Computed values

scalar-relativistic LDA predicts that a neutral Xe atom interacting with a neutral Os atom in vacuum (lowest electronic state found, relative to the separate atoms) (remark: not checked against measurements) has an interatomic potential at 0.9 Å of 509.0 eV, an interatomic potential at 1 Å of 323.0 eV and an interatomic potential at 1.1 Å of 207.9 eV.
r2SCAN+rVV10 gives wurtzite Zn0.67Mg0.33O with Ge on 2.08% of the cation sites and compensating vacancies on 2.08% of the cation sites (stress-free, one quasi-random Zn30Mg16GeO48 cell) (remark: not checked against measurements) an open-circuit longitudinal sound velocity along the c axis of 6.48 km/s.
r2SCAN ΔSCF on r2SCAN+rVV10 geometries gives an O atom (in C13H17HfO4; bonded to C and O; one of 2 alike) of the adsorbed product of the step O-Hf(MeCp)2(OMe)* + O3 → O-Hf(MeCp)(OMe)(MeCpO3)* (earlier: Hf(MeCp)2Me(OMe) binds at O-H and loses Me as CH4) on α-cristobalite SiO2(101) with 4.9 single silanols per nm² (coverage 0.61 per nm²) (remark: its lab check passed, but had no case like this; the product may have lower forms) an initial-state component of the O 1s binding energy shift with respect to the substrate line of 1.70 eV.
PBEsol ΔSCF on r2SCAN geometries predicts that Au on Si's site next to interstitial O in diamond cubic Si (Fd-3m) (charge +1, atom: Si with 1 O at 1.63 Å, 2 Si at 2.33 Å and 1 Au at 2.42 Å, 1.6 Å from the defect) (remark: such values missed their lab check; one k-point can split like atoms by about 0.3 eV; the frozen core may make Si's shifts 10 to 20% too large; less sure, as charge may have moved towards the hole) has an EB(Si 2p) − EB(Si 2p, perfect crystal) of 0.86 eV.